{"formula": "Sn4C9Si3", "sg": "P3m1", "case": "+2.4% biaxial strain in the (0001) plane, other dimensions held", "xc": "r²SCAN+SOC", "N(E) within ~0.4 eV of E_F [states/eV per atom]": 0.147}
{"formula": "MnCuAlSn", "sg": "P4mm, tetragonal", "case": "+2.4% biaxial strain in the (001) plane", "xc": "GGA-PBEsol", "N(E) within ~0.4 eV of E_F [states/eV per atom]": 0.659, "largest on-site spin moment [μB]": 2.377, "energy difference ΔE with respect to the unstrained lattice [meV atom⁻¹]": 5.391, "mean in-plane normal stress in the tension-positive convention [GPa]": 1.156}
{"formula": "CuCd₃Zn₄O₈", "sg": "Cm, monoclinic", "xc": "RPBE", "N(E) within ~0.4 eV of E_F [states/eV per atom]": 0.216, "spin polarisation in the vicinity of the Fermi level [%]": -70.45, "largest on-site spin moment [μB]": 0.544}
{"formula": "LiCuTi₄S₈", "sg": "F4̄3m, cubic", "xc": "GFN1-xTB (tight binding)", "N(E) within ~0.4 eV of E_F [states/eV per atom]": 0.922}
{"formula": "Mo2VReS8", "sg": "P-6m2", "xc": "LDA", "N(E) within ~0.4 eV of E_F [states/eV per atom]": 0.435, "largest on-site spin moment [μB]": 0.000, "spin polarisation in the vicinity of the Fermi level [%]": 0.58}
{"formula": "PdNiSi2", "sg": "Pm", "xc": "GGA-PBE", "N(E) within ~0.4 eV of E_F [states/eV per atom]": 0.311}
{"formula": "Ta₈C₅", "sg": "R3̄m, rhombohedral", "xc": "GGA-PBEsol", "N(E) within ~0.4 eV of E_F [states/eV per atom]": 0.433}
{"formula": "W₃MoTe₈", "sg": "Pm, monoclinic", "case": "at 4 GPa", "xc": "LDA", "N(E) within ~0.4 eV of E_F [states/eV per atom]": 0.320}
{"formula": "AuCuAl₄", "sg": "Cccm, orthorhombic", "xc": "GGA-PBE", "N(E) within ~0.4 eV of E_F [states/eV per atom]": 0.360}
{"formula": "ZrWNi", "sg": "Imma, orthorhombic", "case": "spins alternating (001) planes", "xc": "r²SCAN", "N(E) within ~0.4 eV of E_F [states/eV per atom]": 1.076, "largest on-site spin moment [μB]": 0.337, "energy with respect to the ferromagnetically initialized state [meV per Ni atom]": 24.68}
{"formula": "W₂CO", "sg": "Cc, monoclinic", "case": "at 4 GPa", "xc": "r²SCAN", "N(E) within ~0.4 eV of E_F [states/eV per atom]": 0.350}
{"formula": "Li₆CoMnN₄", "sg": "I222, orthorhombic", "case": "-0.75% biaxial strain in the (001) plane", "xc": "AM05", "remark": "doubtful", "N(E) within ~0.4 eV of E_F [states/eV per atom]": 0.391}
{"formula": "Na4Ga4SSe7", "sg": "P3m1", "xc": "r²SCAN+D3(BJ)", "N(E) within ~0.4 eV of E_F [states/eV per atom]": 0.814}
{"formula": "Hf3CN2", "sg": "C2/m", "case": "C2/m order with 50% unlike pairs", "xc": "LDA", "N(E) within ~0.4 eV of E_F [states/eV per atom]": 0.243}
{"formula": "La₂Ag₂ZnSn", "sg": "Pc, monoclinic", "case": "on the lattice of La2Pd2ZnSn", "xc": "vdW-DF", "N(E) within ~0.4 eV of E_F [states/eV per atom]": 0.711}
{"formula": "Fe2GaO4", "sg": "Imma", "case": "+1.2% biaxial strain in the (001) plane", "xc": "GGA-PBE", "remark": "doubtful", "N(E) within ~0.4 eV of E_F [states/eV per atom]": 0.528, "spin polarisation in the vicinity of the Fermi level [%]": 2.29}
{"formula": "Fe₂In", "sg": "Cmmm, orthorhombic", "case": "on the lattice of Fe2Al", "xc": "GGA-PBE", "N(E) within ~0.4 eV of E_F [states/eV per atom]": 0.807, "largest on-site spin moment [μB]": 1.982}
{"formula": "Lu₂Zn₁₇", "sg": "R3̄m, rhombohedral", "xc": "r²SCAN", "remark": "doubtful", "N(E) within ~0.4 eV of E_F [states/eV per atom]": 0.225}
{"formula": "Co₆HfZr₂Si₆", "sg": "C2/m, monoclinic", "case": "+3% biaxial strain in the (100) plane, other dimensions held", "xc": "GGA-PBE", "N(E) within ~0.4 eV of E_F [states/eV per atom]": 0.693, "energy difference ΔE with respect to the unstrained lattice [meV atom⁻¹]": 29.77, "mean in-plane normal stress in the tension-positive convention [GPa]": 10.88}
{"formula": "L10 CoPt", "case": "no spin", "xc": "AM05", "N(E) within ~0.4 eV of E_F [states/eV per atom]": 2.072}
{"formula": "Hf2Zr3VN6", "sg": "C2", "case": "+3% uniaxial strain along [010]", "xc": "r²SCAN", "N(E) within ~0.4 eV of E_F [states/eV per atom]": 0.354, "energy difference ΔE with respect to the unstrained lattice [meV atom⁻¹]": 10.05, "applied uniaxial stress (σ > 0 for tension) [GPa]": 9.452}
{"formula": "Bi", "sg": "Pmma, orthorhombic", "xc": "GGA-PBE", "remark": "doubtful", "N(E) within ~0.4 eV of E_F [states/eV per atom]": 0.544}
{"formula": "TiVW₂N₂", "sg": "C222₁, orthorhombic", "case": "-2% biaxial strain in the (001) plane", "xc": "LDA", "N(E) within ~0.4 eV of E_F [states/eV per atom]": 0.413, "energy difference ΔE with respect to the unstrained lattice [meV atom⁻¹]": 17.16, "mean in-plane normal stress in the tension-positive convention [GPa]": -12.80}
{"formula": "NaMo6Se8", "sg": "R-3", "case": "at 8 GPa", "xc": "BLYP", "N(E) within ~0.4 eV of E_F [states/eV per atom]": 0.514}